Simulation summary

## ordered Mg₀.₅Zn₀.₅O [#187], -3% biaxial strain in the (0001) plane
PBEsol results
bulk modulus: 160 GPa

## alpha-Cr
LDA results
bulk modulus: 300 GPa
measured: bulk modulus = 160.1 GPa (293 K)

## BaPb₃Se₄ [#221]
PBEsol results
bulk modulus: 49 GPa

## Na [#229], started as bcc
PET-OMAD-S (machine-learned potential) results
bulk modulus: 8 GPa
measured: bulk modulus = 6.8 GPa (bcc, 298 K)

## rock-salt NaBr [Fm-3m], at 4 GPa
PBEsol results
bulk modulus: 40 GPa
measured: NaBr (Fm-3m) at ambient pressure: bulk modulus = 20.4 GPa (shock wave)

## AsB₂N [#115]
LDA results
bulk modulus: 217 GPa

## antifluorite Li₂Se, at 1.5 GPa
PBEsol results
bulk modulus: 41 GPa

## sinoite (N₂OSi₂)
PBEsol results
bulk modulus: 126 GPa

## BeS₂Zn [#156]
PBE results
bulk modulus: 79 GPa

## HfN₄NbZr₂ [#187]
PBEsol results
bulk modulus: 284 GPa

## ordered NbAs₀.₅P₀.₅ [#187]
PET-MAD-S 1.6 (machine-learned potential) results
bulk modulus: 163 GPa

## ScAlN2 [P3m1]
PBEsol results
bulk modulus: 162 GPa

## AlSb [F-43m], -3% biaxial strain in the (110) plane
PBEsol results
bulk modulus: 63 GPa
measured: unstrained AlSb (zincblende, F-43m): bulk modulus = 58 GPa

## C₄NbTaTi₂ [#123]
MACE-MPA-0 (machine-learned potential) results
bulk modulus: 308 GPa

## B2 GaRu [#221]
r2SCAN results
bulk modulus: 226 GPa

## AgAl₂Ti [#187]
r2SCAN results
bulk modulus: 115 GPa

## CN₂Ta₂W [#156]
PET-MAD-S 1.6 (machine-learned potential) results
bulk modulus: 281 GPa

## LiBiSe2 [R-3m]
PBEsol results
bulk modulus: 42 GPa

## CaCuSe2 [P4/mmm]
PBEsol results
bulk modulus: 57 GPa

## cubic perovskite BRh₃Y
PBEsol results
bulk modulus: 203 GPa

## AgAl₂Cu [#156]
PBEsol results
bulk modulus: 108 GPa

## PtAlCu2 [I-4m2]
EAM (force field) results
bulk modulus: 128 GPa

## CuAgI2 [P-4m2]
GFN1-xTB (tight binding) results
bulk modulus: 47 GPa

## C₂NbTi [#141]
r2SCAN results
bulk modulus: 290 GPa